Simulation summary

HISS run on interstitial oxygen near the interfaces of SiO₂ with the two polar faces of GaN, 6.2 Å into the amorphous SiO2 from interface 1, the Ga face, (0001), of GaN against SiO2, bonded to 1 O + 1 Si at charge +1, bonded to 1 Ga + 1 Si at charge -2 (remark: one site in one model; shallow levels aren't counted; its depth differs with its charge) finished: equilibrium trap charge state with the Fermi level at E_v of GaN = 1 e, stable charge state at the CBM of GaN = -2 e
HISS run on C at the Ga site near the Si₃N₄-on-GaN polar-face interfaces, at a depth of 0.5 Å in GaN, measured from interface 1 between its Ga face (0001) and Si₃N₄ (remark: one site in one model; shallow levels aren't counted; includes a wider rearrangement of the stack) finished: equilibrium trap charge state with the Fermi level at E_v of GaN = 1 e, stable charge state at the CBM of GaN = -1 e
TASK run on an O vacancy near the interface of Al2O3 on GaN(0001), 1.1 Å into the amorphous Al2O3 from interface 1, the Ga face, (0001), of GaN against Al2O3 (remark: one site in one model; shallow levels aren't counted; includes a wider rearrangement of the stack; a lower structure may be missing) finished: equilibrium trap charge state with the Fermi level at E_v of GaN = 2 e, stable charge state at the CBM of GaN = 0.00 e
TASK run on vacancy on the Ga site near the interface of Al₂SiO₅ and GaN (0001), at a depth of 3.5 Å in GaN, measured from interface 1 between its Ga face (0001) and Al₂SiO₅ (remark: one site in one model; shallow levels aren't counted; the defect moves or rebonds away from this site; includes a wider rearrangement of the stack) finished: equilibrium trap charge state with the Fermi level at E_v of GaN = 4 e, stable charge state at the CBM of GaN = -3 e
hybrid DFT (HSE06) run on N vacancy near the interface of Al₀.₂₅Ga₀.₇₅N strained in-plane to the GaN(0001) lattice, 1.0 Å into the Al0.25Ga0.75N from interface 1, the Ga face, (0001), of GaN against Al0.25Ga0.75N (remark: one site in one model; shallow levels aren't counted) finished: equilibrium trap charge state with the Fermi level at E_v of GaN = 3 e, stable charge state at the CBM of GaN = -1 e